First-principles data

SnCo2Cr (space group Fm-3m) by RPA@PBEsol (remark: doubtful: it includes the strain energy of another functional's geometry) → E_f 0.03 eV atom⁻¹
AlWTa2 (space group P4/mmm) by PBEsol → E_f -0.11 eV atom⁻¹
Hg2Pb3Te5 (space group R-3m) by LDA (remark: doubtful: it includes the strain energy of another functional's geometry) → E_f -0.24 eV atom⁻¹
Pt2Zn4GaSi (space group P-6m2) by PET-OMAD-S (machine-learned potential) → E_f -0.40 eV atom⁻¹
GaHf2N (space group P6_3/mmc) by r²SCAN → E_f -1.22 eV atom⁻¹
HfLi4S4 (space group I-42m) by PET-OMAD-S (machine-learned potential) → E_f -1.35 eV atom⁻¹
H2HgF4 (space group C2/m) by r2SCAN+D3(BJ) → E_f -1.63 eV atom⁻¹
Al2Ga6P5Sb3 (space group R3m) by r²SCAN → E_f -0.34 eV atom⁻¹
ZnAg2GeSe3Te (space group Ama2) by WC (remark: doubtful: it includes the strain energy of another functional's geometry) → E_f -0.12 eV atom⁻¹
Sn3Hf2Te10 (space group C2/m) by MS-PBEl (remark: doubtful: it includes the strain energy of another functional's geometry) → E_f -0.36 eV atom⁻¹
CsCuSe (space group P63/mmc) by HSE06 → E_f -0.81 eV atom⁻¹
WTaB (space group P4/mbm) by r²SCAN → E_f -0.47 eV atom⁻¹
Bi2CdO6 (space group P-31m) by PBEsol → E_f -0.92 eV atom⁻¹
Cu3MoS4 (space group P-43m) by r²SCAN → E_f -0.47 eV atom⁻¹
Al4NiTi (space group F222) by vdW-DF (remark: doubtful: it includes the strain energy of another functional's geometry) → E_f -0.24 eV atom⁻¹
MnGe3Te4 (space group R-3m) by PBEsol → E_f -0.05 eV atom⁻¹
CuMgSSe (space group R3m) by HSE06 (remark: doubtful: it includes the strain energy of another functional's geometry) → E_f -0.68 eV atom⁻¹
PtSnTiSe6 (space group P3m1) by SevenNet-0 (machine-learned potential) (remark: doubtful: it includes the strain energy of another functional's geometry) → E_f -0.60 eV atom⁻¹
FeCu2Zn (space group P4/mmm) by MACE-MPA-0 (machine-learned potential) → E_f 0.04 eV atom⁻¹
magnesium orthostannate (space group I-42d) by SevenNet-l3i5 (machine-learned potential) → E_f -2.13 eV atom⁻¹
ZnPt4Cr (space group P4/mmm) by r²SCAN (remark: not the ground state; doubtful: it includes the strain energy of another functional's geometry) → E_f -0.32 eV atom⁻¹
Ni5Co5Fe2 (space group C2/m) by BEEF-vdW (remark: doubtful: it includes the strain energy of another functional's geometry) → E_f 0.00 eV atom⁻¹
HfV4SiN2 (space group P-6m2) by PBEsol → E_f -0.81 eV atom⁻¹
Pt7Co3 (space group C2/m) by AM05 (remark: doubtful: it includes the strain energy of another functional's geometry) → E_f -0.05 eV atom⁻¹